DFT results

Crystal & Symmetry & Theory & Calculated smallest direct gap [eV] & ρ [g/cc] & Energy relative to competing phases [meV per atom] \\
\hline
NbCsBr6 & R-3m, rhombohedral & HSEsol & 2.29 & 3.91 & 31 \\